First-principles data

* Mg₂SeTe in R3̄m, -0.8% biaxial strain in the (0001) plane: PBEsol on HSE06 bands + SOC 300 K electron mobility averaged over x, y and z 186.7 cm²/(V s), average electron mobility in the strained plane at 300 K 188.1 cm²/(V s), μn (300 K, normal to strain plane) 183.8 cm²/(V s), μp at 300 K (isotropic average) 65.14 cm²/(V s), μp (∥ strained plane, avg., 300 K) 93.92 cm²/(V s), hole mobility μ⊥ at 300 K (perpendicular to the strain plane) 7.601 cm²/(V s)
* IrCd₂ in Fm3̄m: LDA electronic density of states near the Fermi level (within about 0.2 eV) 0.393 states/eV per atom, mean Fermi speed 6.452 10⁵ m/s, isotropic shear modulus μ (Hill approximation) 24.67 GPa, Young's modulus E in the Hill approximation 69.49 GPa, elastic stiffness c11 160.1 GPa, elastic stiffness c12 110.2 GPa
* SrPtGe₃ in I4mm, at 5 GPa: HSE06 (remark: without LO-TO splitting) maximum zone-center phonon frequency (no LO-TO splitting) 246 cm⁻¹
* BaTiP₂S₈ in P3̄: r2SCAN (remark: without LO-TO splitting) maximum zone-center phonon frequency (no LO-TO splitting) 609 cm⁻¹
* NbVO₅ in P4/nmm, at 3 GPa: HSE06 change in cell volume -3.581 %
* MgSn2WO6 in R3: PET-OMat-S (machine-learned potential) (remark: doubtful; without LO-TO splitting) maximum zone-center phonon frequency (no LO-TO splitting) 785 cm⁻¹
* CaAl₂S₄ in R3̄m, +3% shear strain between [1-100] and [0001]: HSE06+D3 mean nearest-neighbour (NN) spacing 2.286 Å, shortest bond length from S to its first coordination sphere 2.144 Å, maximum distance from S to its first-shell neighbors 2.358 Å
* Rb₂KTeF in P4/mmm: HSE06 computed band gap 2.98 eV
* LiRhSe₂ in P3̄m1: PBEsol elastic Debye temperature θD 301.0 K
* AlB₂N₃ in P3m1: GW (G0W0 from r²SCAN) computed band gap 4.79 eV
* SrMgCuSi₂ in I4̄m2, on the lattice of SrMgAuSi2: HISS+SOC computed band gap 0.00 eV
* CaAuAl in P6̄2m: PET-MAD-S 1.6 (machine-learned potential) min. optical phonon freq. at Γ (imag. as negative) 55.38 cm⁻¹
* ZrTiPt₂Si₂ in P4̄m2: r2SCAN mean atomic volume 17.9 A^3/atom
* Sc₂InAl₃N₆ in Pm: PBEsol hole effective mass (harmonic mean over directions) 0.511 m_e, isotropic shear modulus μ (Hill approximation) 151.5 GPa, Young's modulus E in the Hill approximation 370.6 GPa, largest normal-mode wavenumber at the simulation cell's Brillouin-zone center 709.8 cm⁻¹, νH 0.223, longitudinal sound velocity vl (polycrystalline) 9.105 km/s
* K2CaZnF6 in Fm-3m: r2SCAN mass density 3.280 g/cm³, mean nearest-neighbour (NN) spacing 2.232 Å, unit-cell parameter a 8.447 Å, avg. NN distance at the K site (12 neighbors) 2.988 Å
* RbLiCl₂ in P4/nmm, +1.6% uniaxial strain along [001]: r2SCAN mean atomic volume 26.4 A^3/atom